DFT results

When Cr$_{3}$NaS$_{5}$ (space group C2/m, #12) is calculated with DFT (r2SCAN), the formation energy from the elements is -1.13 eV/atom.